Computed values

Within rev-vdW-DF2, the reaction P(CH3)3* → P(CH3)2* + CH3* on Al-terminated θ-CuAl2(001) is found to have a length of the breaking C-P bond in the transition state of 2.37 Å, a magnitude of the imaginary vibrational wavenumber at the saddle point, slab kept rigid of 409 cm⁻¹, a Bader charge on the adsorbate in the transition state (net) of -0.77 e and a zero-point energy correction to the forward activation energy of -0.11 eV.